* α-cristobalite SiO$_{2}$(101) surface with 4.9 single silanols/nm², etch step (*NH)SiF(CH3)2 + HF(g) + H2O(g) → *NH2 + H2O(g) + SiF2(CH3)2(g) (HF breaking the last Si-N back bond, with H2O as the proton's relay), 1.63 nm² surface cell: transition-state theory on HSE06-D3(BJ)//r²SCAN+rVV10 with a CCSD(T) cluster correction (remark: r2SCAN+rVV10 missed its lab check on barriers; a higher saddle may lie on the way) log10 of the elementary-step rate constant in s⁻¹ from the adsorbed state at T = 25 °C -2.3, log10 of the elementary-step rate constant in s⁻¹ from the adsorbed state at T = 250 °C 3.9, log10 of the elementary-step rate constant in s⁻¹ from the adsorbed state at T = 600 °C 7.2